Computed values

compound, space group, theory, valence-band hole effective mass within the ab plane [m_0], hole effective mass along c [m_0]
CoTlSbCl6, No. 149, r2SCAN+U+rVV10, 3.0, 1.7
Hf-Pt-Al-Bi compound Hf2Pt2AlBi, No. 122, r²SCAN, 0.97, 0.98